Calculated properties

compound	system	functional	remark	EFS^seg, bulk WSi2 substitutional site to WSi2 fracture surface (negative if bound) [eV]
Ru substituting for Si at the coincidence interface of tetragonal WSi2(110) with Si-terminated 3C-SiC(111)	one solute atom per 0.71 nm², with SiC strained -1.7% and -2.5% to fit a 4:9 surface-cell match at 0.2° rotation	r2SCAN meta-GGA	not checked against measurements; an idealized interface, with no sites tried inside the SiC	-3.51